{"compound": "tetragonal InPSr", "space_group": "#129", "system": "(100) surface, slab thickness = 10.7 Å", "method": "HSE", "remark": "doubtful: it includes the strain energy of another functional's geometry", "surface energy [J/m2]": 0.75}
{"compound": "tetragonal H4N2Sr", "space_group": "#141", "system": "(110) surface, slab thickness = 7.7 Å", "method": "rSCAN", "remark": "doubtful: it includes the strain energy of another functional's geometry", "surface energy [J/m2]": 0.36}
{"compound": "rhombohedral La2O6PtZn", "space_group": "#148", "system": "(11-20) surface, slab thickness = 8.5 Å", "method": "GGA-PBEsol", "surface energy [J/m2]": 1.24}
{"compound": "trigonal CSc2", "space_group": "#164", "system": "(10-10) surface, slab thickness = 8.5 Å", "method": "DFT-LDA", "remark": "doubtful: it includes the strain energy of another functional's geometry", "surface energy [J/m2]": 1.86}
{"compound": "tetragonal Pt3Rh2", "space_group": "#139", "system": "(101) surface, slab thickness = 8.1 Å", "method": "PET-OMat-S (machine-learned potential)", "surface energy [J/m2]": 2.05}
{"compound": "orthorhombic Ag2Pd3Sn", "space_group": "#65", "system": "(010) surface, slab thickness = 18.4 Å", "method": "GGA-PBEsol", "surface energy [J/m2]": 1.39}
{"compound": "CrB-type YSi", "space_group": "Cmcm", "system": "(001) surface, 22.8 Å film", "method": "DFT-LDA", "remark": "doubtful: it includes the strain energy of another functional's geometry", "surface energy [J/m2]": 1.49}
{"compound": "rhombohedral Ga4PtRu3", "space_group": "#166", "system": "(10-10) surface, slab thickness = 4.9 Å", "method": "HSE", "remark": "doubtful: it includes the strain energy of another functional's geometry", "surface energy [J/m2]": 2.27}
{"compound": "monoclinic Cu6PdPt5", "space_group": "#10", "system": "(001) surface, slab thickness = 6.5 Å", "method": "HSE12s", "remark": "doubtful: it includes the strain energy of another functional's geometry", "surface energy [J/m2]": 1.39}
{"compound": "tetragonal AlMoTi2", "space_group": "#123", "system": "(110) surface, slab thickness = 6.8 Å", "method": "HSE", "remark": "doubtful: it includes the strain energy of another functional's geometry", "surface energy [J/m2]": 2.37}
{"compound": "monoclinic Al5Ni2", "space_group": "#15", "system": "(001) surface, slab thickness = 16.5 Å", "method": "HSE", "remark": "doubtful: it includes the strain energy of another functional's geometry", "surface energy [J/m2]": 1.74}
{"compound": "monoclinic MnO5Se2", "space_group": "#15", "system": "(001) surface, slab thickness = 7.6 Å", "method": "r2SCAN+rVV10", "remark": "doubtful: it includes the strain energy of another functional's geometry", "surface energy [J/m2]": 0.37}
{"compound": "tetragonal Pt2SrZr", "space_group": "#123", "system": "(110) surface, slab thickness = 4.8 Å", "method": "HSE", "remark": "doubtful: it includes the strain energy of another functional's geometry", "surface energy [J/m2]": 0.88}
{"compound": "tetragonal CaNO2Ta", "space_group": "#140", "system": "(100) surface, slab thickness = 8.1 Å", "method": "SOGGA", "remark": "doubtful: it includes the strain energy of another functional's geometry", "surface energy [J/m2]": 1.33}
{"compound": "CrRuIrGa", "space_group": "F-43m", "system": "(110) surface, 4.2 Å film", "method": "DFT-LDA", "remark": "not the ground state; doubtful: it includes the strain energy of another functional's geometry", "surface energy [J/m2]": 2.52}
{"compound": "tetragonal GeLaRh", "space_group": "#109", "system": "(110) surface, slab thickness = 7.6 Å", "method": "SevenNet-l3i5 (machine-learned potential)", "surface energy [J/m2]": 0.94}
{"compound": "rhombohedral FeO2Pt", "space_group": "#166", "system": "(11-20) surface, slab thickness = 5.6 Å", "method": "HSE", "remark": "doubtful: it includes the strain energy of another functional's geometry", "surface energy [J/m2]": 1.18}
{"compound": "tetragonal Ge2LaPdSi", "space_group": "#107", "system": "(100) surface, slab thickness = 4.4 Å", "method": "HSE12s", "remark": "doubtful: it includes the strain energy of another functional's geometry", "surface energy [J/m2]": 0.92}
{"compound": "orthorhombic TiZn6Zr5", "space_group": "#65", "system": "(010) surface, slab thickness = 13.8 Å", "method": "HSE12", "remark": "doubtful: it includes the strain energy of another functional's geometry", "surface energy [J/m2]": 1.93}
{"compound": "trigonal Nb2Ru3Ti", "space_group": "#164", "system": "(10-10) surface, slab thickness = 3.8 Å", "method": "r2SCAN+SOC", "surface energy [J/m2]": 2.54}
{"compound": "tetragonal Pb4SSe4Sn", "space_group": "#87", "system": "(100) surface, slab thickness = 19.1 Å", "method": "PET-OMat-S (machine-learned potential)", "surface energy [J/m2]": 0.21}
{"compound": "TaPd2", "space_group": "Immm", "system": "(010) surface, 5.8 Å film", "method": "r²SCAN", "surface energy [J/m2]": 2.66}
{"compound": "monoclinic Ag4Zn", "space_group": "#12", "system": "(110) surface, slab thickness = 10.2 Å", "method": "MACE-MPA-0 (machine-learned potential)", "surface energy [J/m2]": 0.89}
{"compound": "Bi2SSe2", "space_group": "Pnma", "system": "(001) surface, 11.2 Å film", "method": "HSE", "surface energy [J/m2]": 0.19}